Q: What does r2SCAN+rVV10 give for a film of ZrS(001) on TaO₂(110)?
A: The work of separation W_sep is 0.98 J/m^2 and the minimum interfacial distance is 2.11 Å.

Task: estimate the r2SCAN+rVV10 result for the Ni(001)/Nb-terminated 211 MAX-structured Nb₂AlC(0001) interface (remark: this method failed its lab check).
Answer: work of separation W_sep 5.44 J/m^2, work of adhesion (capped at twice the metal surface energy) 5.44 J/m^2 and wetting angle θ 30 deg

Q: What does r2SCAN meta-GGA give for a largely disordered Zr₃Rh electrode on amorphous HfSiO₄ (remark: a learned potential made the glass)?
A: The vacuum work function of the separated metal slab is 3.318 eV and the work of adhesion Wad for rigid separation is 3.206 J/m^2.

Q: What does r2SCAN+rVV10 give for P63/mmc GaSe(0001) on P41212 SiO2(101)?
A: The work of separation W_sep is 0.47 J/m^2, the minimum interfacial distance is 2.50 Å and the interface dipole is -2.61 eV.

Q: What does r2SCAN with HSE06 band edges give for crystalline TaZr on amorphous HfO2 with 7 O/nm² between them (remark: a learned potential made the glass; doubtful)?
A: The φBp is 4.43 eV.

Task: estimate the r2SCAN meta-GGA result for Sc in place of Ti at the interface of C49-TiSi2(021) on Si(110) (1.19×10¹⁴ per cm²) (remark: the contact is strongly strained; an idealized interface; this method failed its lab check).
Answer: E_rel of an interstitial in bulk Si vs. the main interface site 3.87 eV, relative energy of the substitutional impurity on the Ti site in the third atomic layer of C49-TiSi₂, referenced to the main interface site 0.00 eV and substitutional impurity energy on the Ti site in bulk C49-TiSi₂, relative to the main interface site 0.82 eV

Q: What does r2SCAN+rVV10 with HSE06 band edges give for monolayer MoS2 on CuZn(110) (remark: this method failed a lab check: a barrier's change between two contacts, against spectra)?
A: The φBn is 0.466 eV and the φBp is 1.612 eV.

Task: estimate the HSE06 + spin-orbit coupling result for the Hg₀.₁₈₇₅Cd₀.₅₆₂₅Mg₀.₂₅S₀.₀₆₂₅Se₀.₉₃₇₅/ZnTe heterojunction grown on ZnTe(001).
Answer: conduction-band offset (ZnTe minus Hg₀.₁₈₇₅Cd₀.₅₆₂₅Mg₀.₂₅S₀.₀₆₂₅Se₀.₉₃₇₅) 1.342 eV, valence-band offset (Hg₀.₁₈₇₅Cd₀.₅₆₂₅Mg₀.₂₅S₀.₀₆₂₅Se₀.₉₃₇₅ minus ZnTe) -0.842 eV, calculated band gap of Hg₀.₁₈₇₅Cd₀.₅₆₂₅Mg₀.₂₅S₀.₀₆₂₅Se₀.₉₃₇₅ 1.489 eV and calculated band gap of ZnTe 1.989 eV